{"compound": "amorphous In-Zn mixed oxide with a molar In-to-Zn ratio of 1:2", "system": "O atom (bonded to 2 In and 2 Zn; 3.05 Å from the defect) at interstitial H (charge +1; as a hydroxyl; nearest metals Zn at 2.3 Å, Zn at 2.4 Å, Zn at 2.6 Å, Zn at 2.6 Å and Zn at 2.6 Å)", "method": "HSE06 on r2SCAN geometries", "remark": "such values missed their lab check; a learned potential made the glass", "¹⁷O quadrupolar coupling constant C_Q [MHz]": 5.81}
{"compound": "amorphous InGaZnO4 cooled from the melt at 270 K/ps", "system": "O atom (bonded to 1 In, 1 Ga and 2 Zn; 2.81 Å from the defect) at two interstitial H from a split H2 (charge 0; as one H on metal and a hydroxyl; the metals nearest to either H are Zn at 1.7 Å, In at 2.1 Å, Zn at 2.5 Å, Zn at 2.5 Å and In at 2.7 Å)", "method": "DFT (r2SCAN)", "remark": "such values missed their lab check; a learned potential made the glass", "¹⁷O quadrupolar coupling constant C_Q [MHz]": 5.58, "EFG asymmetry parameter η": 0.77}
{"compound": "amorphous phase of In-Ga-Zn-O with 2:3:1 cation stoichiometry", "system": "O atom (bonded to 1 In and 2 Ga; 3.12 Å from the defect) at interstitial H (charge +1; as a hydroxyl; nearest metals Ga at 2.4 Å, Ga at 2.7 Å, Ga at 2.7 Å, Ga at 3.4 Å and In at 3.5 Å)", "method": "DFT (r2SCAN)", "remark": "such values missed their lab check; a learned potential made the glass; the sign means little, as η is near 1", "¹⁷O quadrupolar coupling constant C_Q [MHz]": 3.62, "EFG asymmetry parameter η": 0.90}
{"compound": "amorphous In-Ga-Zn oxide (In:Ga:Zn = 2:1:3)", "system": "O atom (bonded to 3 In and 1 Zn at 2.00 to 2.28 Å), defect-free, quenched sample 7", "method": "LAK on r2SCAN geometries", "remark": "such values missed their lab check; a learned potential made the glass", "¹⁷O quadrupolar coupling constant C_Q [MHz]": -1.77}
{"compound": "amorphous In-Ga-Zn oxide (In:Ga:Zn = 1:4:1)", "system": "O atom (bonded to 1 In and 2 Ga; 3.73 Å from the defect) at interstitial H (charge -1; as a hydroxyl; nearest metals Ga at 2.4 Å, In at 2.4 Å, Ga at 2.5 Å, Zn at 2.6 Å and Ga at 2.7 Å)", "method": "DFT (r2SCAN)", "remark": "such values missed their lab check; a learned potential made the glass; metals trap two of the electrons, and in HSE06 such forms are almost never as stable as charge +1", "¹⁷O quadrupolar coupling constant C_Q [MHz]": 6.03, "EFG asymmetry parameter η": 0.36}
{"compound": "amorphous phase of In-Ga-Zn-O with 1:3:2 cation stoichiometry", "system": "O atom (bonded to 1 In and 2 Ga at 1.85 to 2.15 Å), quenched sample no. 6, free of defects", "method": "LAK on r2SCAN geometries", "remark": "such values missed their lab check; a learned potential made the glass", "¹⁷O quadrupolar coupling constant C_Q [MHz]": 4.57}
{"compound": "amorphous phase of In-Ga-Zn-O with 3:1:1 cation stoichiometry", "system": "O atom (bonded to 1 In, 1 Ga and 2 Zn; 2.82 Å from the defect) at an O vacancy holding two H (charge 0; as two H on metals; the missing O was bonded to 2 In and 1 Ga; nearest metals In at 1.8 Å, Ga at 2.0 Å, In at 2.9 Å, Zn at 3.1 Å and In at 3.3 Å)", "method": "DFT (r2SCAN)", "remark": "such values missed their lab check; a learned potential made the glass; includes a lasting rearrangement of the glass", "¹⁷O quadrupolar coupling constant C_Q [MHz]": 2.83, "EFG asymmetry parameter η": 0.76}
{"compound": "amorphous phase of In-Ga-Zn-O with 1:2:1 cation stoichiometry", "system": "O atom (bonded to 3 Ga; 3.06 Å from the defect) at an O vacancy holding one H (charge -1; as H on metal; the missing O was bonded to 1 In and 2 Ga; nearest metals Ga at 1.7 Å, Ga at 2.1 Å, Ga at 2.5 Å, In at 3.2 Å and In at 3.4 Å)", "method": "HSE06 on r2SCAN geometries", "remark": "such values missed their lab check; a learned potential made the glass; metals trap two of the electrons, and in HSE06 such forms are almost never as stable as charge +1; includes a lasting rearrangement of the glass", "¹⁷O quadrupolar coupling constant C_Q [MHz]": 6.13}
{"compound": "amorphous phase of In-Ga-Zn-O with 1:3:6 cation stoichiometry", "system": "O atom (bonded to 4 Zn at 1.87 to 2.03 Å), quenched sample no. 5, free of defects", "method": "LAK on r2SCAN geometries", "remark": "such values missed their lab check; a learned potential made the glass", "¹⁷O quadrupolar coupling constant C_Q [MHz]": -2.28}
{"compound": "amorphous In-Zn mixed oxide with a molar In-to-Zn ratio of 2:1", "system": "O atom (bonded to 2 In and 2 Zn at 1.98 to 2.21 Å), quenched sample no. 5, free of defects", "method": "r2SCAN with semicore states", "remark": "such values missed their lab check; a learned potential made the glass", "¹⁷O quadrupolar coupling constant C_Q [MHz]": 1.96}
{"compound": "amorphous In-Zn mixed oxide with a molar In-to-Zn ratio of 1:3", "system": "O atom (bonded to 4 Zn; 3.25 Å from the defect) at interstitial H (charge -1; as a hydroxyl; nearest metals Zn at 2.4 Å, Zn at 2.7 Å, Zn at 2.7 Å, In at 2.8 Å and In at 2.9 Å)", "method": "LAK on r2SCAN geometries", "remark": "such values missed their lab check; a learned potential made the glass; it may ionize in a larger cell; metals trap two of the electrons, and in HSE06 such forms are almost never as stable as charge +1; includes a lasting rearrangement of the glass", "¹⁷O quadrupolar coupling constant C_Q [MHz]": -1.50}
{"compound": "amorphous phase of In-Ga-Zn-O with 5:1:6 cation stoichiometry", "system": "O atom (bonded to 1 In, 1 Ga and 2 Zn; 2.71 Å from the defect) at an O vacancy holding one H (charge +1; as H on metal; the missing O was bonded to 2 In and 2 Zn; nearest metals Zn at 2.0 Å, In at 2.1 Å, In at 2.1 Å, Ga at 3.7 Å and Ga at 3.7 Å)", "method": "HSE06 on r2SCAN geometries", "remark": "such values missed their lab check; a learned potential made the glass; includes a lasting rearrangement of the glass", "¹⁷O quadrupolar coupling constant C_Q [MHz]": -3.96}
{"compound": "In2O3 with an amorphous structure", "system": "O atom (bonded to 3 In; to 4 In without the defect; 3.61 Å from the defect) at an O vacancy holding one H (charge +1; as H on metal; the missing O was bonded to 3 In; nearest metals In at 2.1 Å, In at 2.2 Å, In at 2.3 Å, In at 3.1 Å and In at 3.2 Å)", "method": "LAK on r2SCAN geometries", "remark": "such values missed their lab check; a learned potential made the glass", "¹⁷O quadrupolar coupling constant C_Q [MHz]": -2.98}
{"compound": "amorphous In-Ga mixed oxide with a molar In-to-Ga ratio of 1:5", "system": "O atom (bonded to 3 Ga at 1.85 to 1.94 Å) (the lower in coupling of 2 such), quenched sample no. 5, free of defects", "method": "r2SCAN with semicore states", "remark": "such values missed their lab check; a learned potential made the glass", "¹⁷O quadrupolar coupling constant C_Q [MHz]": 4.87}
{"compound": "amorphous In-Ga mixed oxide with a molar In-to-Ga ratio of 3:1", "system": "O atom (bonded to 3 In; 3.12 Å from the defect) at an O vacancy (charge 0; the missing O was bonded to 3 In and 1 Ga; nearest metals In at 1.7 Å, In at 2.0 Å, Ga at 2.4 Å, In at 2.7 Å and In at 3.6 Å)", "method": "LAK on r2SCAN geometries", "remark": "such values missed their lab check; a learned potential made the glass", "¹⁷O quadrupolar coupling constant C_Q [MHz]": 4.57}
{"compound": "amorphous phase of In-Ga-Zn-O with 10:1:1 cation stoichiometry", "system": "O atom (bonded to 4 In at 2.11 to 2.35 Å), quenched sample no. 6, free of defects", "method": "r2SCAN with semicore states", "remark": "such values missed their lab check; a learned potential made the glass", "¹⁷O quadrupolar coupling constant C_Q [MHz]": 3.34}
{"compound": "amorphous phase of In-Ga-Zn-O with 4:1:1 cation stoichiometry", "system": "O atom (bonded to 2 In and 1 Ga; 2.10 Å from the defect) at interstitial H (charge -1; as a hydroxyl; nearest metals Zn at 2.4 Å, In at 2.7 Å, In at 3.1 Å, Ga at 3.1 Å and Ga at 3.2 Å)", "method": "LAK on r2SCAN geometries", "remark": "such values missed their lab check; a learned potential made the glass; it may ionize in a larger cell; metals trap two of the electrons, and in HSE06 such forms are almost never as stable as charge +1; includes a lasting rearrangement of the glass", "¹⁷O quadrupolar coupling constant C_Q [MHz]": 3.27}
{"compound": "amorphous In-Ga-Zn oxide (In:Ga:Zn = 2:1:1)", "system": "O atom (bonded to 2 In and 1 Zn; 3.37 Å from the defect) at an O vacancy holding one H (charge -1; as H on metal; the missing O was bonded to 2 In and 1 Ga; nearest metals In at 2.0 Å, In at 2.1 Å, Ga at 2.1 Å, Zn at 2.7 Å and Zn at 3.2 Å)", "method": "LAK on r2SCAN geometries", "remark": "such values missed their lab check; a learned potential made the glass; it may ionize in a larger cell; metals trap two of the electrons, and in HSE06 such forms are almost never as stable as charge +1", "¹⁷O quadrupolar coupling constant C_Q [MHz]": -4.61}
{"compound": "amorphous In-Ga mixed oxide with a molar In-to-Ga ratio of 1:2", "system": "O atom (bonded to 3 Ga at 1.87 to 2.04 Å), quenched sample no. 4, free of defects", "method": "LAK on r2SCAN geometries", "remark": "such values missed their lab check; a learned potential made the glass", "¹⁷O quadrupolar coupling constant C_Q [MHz]": 5.77}
{"compound": "amorphous In-Zn mixed oxide with a molar In-to-Zn ratio of 1:1", "system": "O atom (bonded to 1 In and 2 Zn; to 2 In and 2 Zn without the defect; 2.67 Å from the defect) at an O vacancy holding two H (charge 0; as two H on metals; the missing O was bonded to 3 In and 1 Zn; nearest metals Zn at 1.9 Å, In at 2.1 Å, In at 2.2 Å, In at 2.8 Å and In at 3.0 Å)", "method": "LAK on r2SCAN geometries", "remark": "such values missed their lab check; a learned potential made the glass", "¹⁷O quadrupolar coupling constant C_Q [MHz]": 4.90}
{"compound": "amorphous In-Zn mixed oxide with a molar In-to-Zn ratio of 5:1", "system": "O atom (bonded to 4 In at 2.15 to 2.35 Å), quenched sample no. 6, free of defects", "method": "r2SCAN with semicore states", "remark": "such values missed their lab check; a learned potential made the glass", "¹⁷O quadrupolar coupling constant C_Q [MHz]": -1.83}
{"compound": "amorphous Ga-Zn mixed oxide with a molar Ga-to-Zn ratio of 1:5", "system": "O atom (bonded to 4 Zn; 2.71 Å from the defect) at an O vacancy with one H 2.1 Å away (charge -1; as H on metal; the missing O was bonded to 1 Ga and 2 Zn; the metals nearest to the vacant site are Ga at 1.4 Å, Zn at 1.7 Å, Zn at 1.7 Å, Zn at 2.9 Å and Ga at 3.2 Å)", "method": "HSE06 on r2SCAN geometries", "remark": "such values missed their lab check; a learned potential made the glass; metals trap two of the electrons, and in HSE06 such forms are almost never as stable as charge +1", "¹⁷O quadrupolar coupling constant C_Q [MHz]": 1.53}
{"compound": "amorphous phase of In-Ga-Zn-O with 1:1:4 cation stoichiometry", "system": "O atom (bonded to 1 In, 1 Ga and 1 Zn; 2.65 Å from the defect) at interstitial H (charge +1; as a hydroxyl; nearest metals Zn at 2.3 Å, Ga at 2.6 Å, Ga at 2.7 Å, In at 2.9 Å and Zn at 2.9 Å)", "method": "HSE06 on r2SCAN geometries", "remark": "such values missed their lab check; a learned potential made the glass", "¹⁷O quadrupolar coupling constant C_Q [MHz]": 4.83}
{"compound": "amorphous In-Ga mixed oxide with a molar In-to-Ga ratio of 2:1", "system": "O atom (bonded to 3 In and 1 Ga; 2.75 Å from the defect) at an O vacancy (charge +2; the missing O was bonded to 4 In; nearest metals In at 2.3 Å, In at 2.4 Å, In at 2.5 Å, In at 2.8 Å and In at 3.0 Å)", "method": "LAK on r2SCAN geometries", "remark": "such values missed their lab check; a learned potential made the glass", "¹⁷O quadrupolar coupling constant C_Q [MHz]": -2.67}